First-principles data

wurtzite AlN [P63mc], Si on Al's site next to a vacancy of Al, net spin 1 μB at charge -1 and 0 μB at charge -2, in a metastable form at charge -1; HSE; charge-state transition level (-2/-1) referenced to the VBM 2.40 eV; charge-state transition level (-2/-1) under the CBM 3.19 eV